Calculated properties

When Zr<sub>2</sub>TiV<sub>6</sub>Mn<sub>3</sub> (Immm) is calculated with HSE06, the volume is 14 Å³ per atom.
When ordered Mo<sub>0.5</sub>W<sub>0.5</sub>S<sub>1.75</sub>Te<sub>0.25</sub> (P3m1) (uniaxial strain ε = +0.8% along [11-20]) is calculated with HSE06+D3, the calculated band gap is 0.9 eV.
When La<sub>3</sub>LuNi<sub>4</sub>Sn<sub>2</sub> (Amm2) is calculated with PBEsol, the lattice constant a is 3.760 Å, the lattice constant b is 10.37 Å, the lattice constant c is 10.61 Å, the density is 8.546 g/cm³ and the mean distance to the nearest neighbour is 2.699 Å.
When Ir<sub>2</sub>Co<sub>8</sub>CuNi (C2) is calculated with PET-OMat-S (machine-learned potential) (remark: without LO-TO splitting), the highest zone-center phonon frequency is 260 cm⁻¹.
We ran r2SCAN on W<sub>5</sub>Se<sub>8</sub> (C2/m) and found that its mean distance from the Se site to its first shell of neighbours is 2.596 Å.
We ran BEEF-vdW on Sb4S3Se2Te (P3m1) (+1.5% uniaxial strain along [1-100]) and found that its calculated smallest direct gap is 0.581 eV.
When thallium(I) oxide (R-3m) (uniaxial strain ε = +0.75% along [11-20]) is calculated with r²SCAN+D3(BJ) (remark: doubtful), the mean electron effective mass is 0.18 electron masses.
We ran PET-OMAD-S (machine-learned potential) on HfWSi<sub>2</sub>C<sub>4</sub> (P3m1) (ordered P3m1 structure with 40% unlike-atom pairs) and found that its volume is 12 Å³ per atom.
We ran PET-OMat-S+D3(BJ) (machine-learned potential) on K2CeAg2S4 (C2/m) (-4.5% uniaxial strain along [001]) and found that its energy relative to the unstrained cell is 8.087 meV/atom and its uniaxial stress, positive in tension is -2.437 GPa.
We ran HSE06+D3(BJ) on C<sub>8</sub>H<sub>10</sub>ClN<sub>3</sub>O (P-1) (pressure: 0.5 GPa) and found that its calculated smallest direct gap is 3.758 eV.
We ran r2SCAN on PtSbSe (Pmn2<sub>1</sub>) and found that its bulk modulus is 108 GPa.
We ran r2SCAN on indium fluoride (R-3c) (ε<sub>biax</sub> = -2% in the (0001) plane) and found that its mean distance to the nearest neighbour is 2.082 Å, its shortest distance from F to its first shell of neighbours is 2.082 Å, its longest distance from F to its first shell of neighbours is 2.082 Å and its strain normal to the (0001) plane is 1.419 %.
We ran r2SCAN on a 2D form of ordered BiOCl<sub>0.5</sub>Br<sub>0.5</sub> (biaxial strain ε<sub>∥</sub> = -2%) (remark: without LO-TO splitting) and found that its highest zone-center phonon frequency is 556 cm⁻¹.
We ran r²SCAN+D3(BJ) on C<sub>15</sub>H<sub>30</sub>InN<sub>3</sub>O<sub>3</sub>S<sub>3</sub> (P-1) (remark: doubtful) and found that its mean electron effective mass is 5.86 electron masses.
When ZrTiVN<sub>4</sub> (Cmc2<sub>1</sub>) is calculated with HISS, the density of states within about 0.4 eV of the Fermi level is 0.080 states/eV per atom.
We ran r2SCAN on Hf<sub>5</sub>C<sub>4</sub>O (R-3m) (uniaxial [11-20] strain of -3%, laterally clamped) (remark: doubtful) and found that its energy relative to the unstrained cell is 17.62 meV/atom.
We ran PBEsol on MgSc<sub>2</sub>SiN<sub>4</sub> (I-42m) and found that its elastic Debye temperature is 580.3 K.
We ran r2SCAN on ordered PbS<sub>0.75</sub>Te<sub>0.25</sub> (C2/m) (uniaxial strain ε = -0.75% along [100]) and found that its volume is 28 Å³ per atom.
When Ti2Sn2S7Se (P3m1) is calculated with PET-OMAD-S+D3(BJ) (machine-learned potential), the elastic constant C44 is 17.75 GPa and the Poisson's ratio (Hill average) is 0.244.
When TaCoSi (P-42m) is calculated with PET-OMat-S (machine-learned potential), the volume is 15 Å³ per atom.
We ran PET-OMAD-S (machine-learned potential) on Sc2Hf6AsP3 (Amm2) (remark: without LO-TO splitting) and found that its highest zone-center phonon frequency is 328 cm⁻¹.
We ran PET-OMat-S (machine-learned potential) on Y<sub>3</sub>PdZn<sub>2</sub> (P4/mmm) and found that its shear modulus (Hill average) is 31.58 GPa, its Young's modulus (Hill average) is 81.80 GPa, its elastic constant C11 is 104.6 GPa, its elastic constant C12 is 51.44 GPa, its elastic constant C13 is 46.96 GPa and its elastic constant C33 is 99.40 GPa.
When SrAg2GeS4 (Pmn21) (+1.5% biaxial strain in the (100) plane) is calculated with HSE06, the volume is 25 Å³ per atom.
When C<sub>4</sub>H<sub>20</sub>Cl<sub>6</sub>Ir<sub>2</sub>O<sub>6</sub> (P-1) (uniaxial strain ε = -1.5% along [100]) is calculated with HSE12, the calculated smallest direct gap is 4.293 eV.